DFT results

crystal  symmetry  theory  film extinction coefficient at 365 nm  thin-film refractive index (n) at λ = 365 nm
Ca-Rh-Sn compound CaRh6Sn4  P-6m2  r2SCAN+rVV10, with independent particles  2.26  2.13
Mn-Pt compound MnPt7  P4/mmm  r2SCAN, with independent particles  3.31  1.66
B2 FeCo  Pm-3m  r2SCAN, with independent particles  3.60  3.09
Nb3P (niobium phosphide)  I-4  r2SCAN, with independent particles  3.07  2.68
BaCu3As2 (barium copper arsenide)  C2/m  r2SCAN, with independent particles  1.87  2.66
Th4BS3  Cmmm  r2SCAN, with independent particles  1.41  2.01
Sc6ZnTe2  P-62m  r2SCAN, with independent particles  1.85  2.16
Pr-Au-Zn compound PrAu9Zn3  C2/m  r2SCAN, with independent particles  2.27  1.81
SbSiTe3  R-3  r2SCAN with the gap of HSE06, with independent particles  3.59  2.91
G-phase V6Ni16Si7  -  r2SCAN, with independent particles  2.82  2.19
Ti2MoCu  P4/mmm  r2SCAN, with independent particles  2.94  2.85
ThRu2B2 (thorium ruthenium boride)  Fddd  r2SCAN, with independent particles  2.86  3.17
NdCu3Fe4O12  Im-3  r2SCAN+U with the gap of HSE06, with independent particles  0.82  2.17
Sc-Pb compound ScPb  I4_1/amd  r2SCAN, with independent particles  3.05  2.05
ZnInGeAs3  I-42d  r2SCAN with the gap of HSE06, with independent particles  1.36  3.65
α-Sr3(PO4)2  R-3m  r2SCAN with the gap of HSE06, with independent particles  0.00  1.75